Computed values

Calculations on rock salt AlN with Zn on 4.17% of the cation sites and Ti on 4.17% of the cation sites (stress-free, one quasi-random Al44Zn2Ti2N48 cell) with PBEsol (remark: not checked against measurements) yield a cell parameter a of 4.068 angstrom.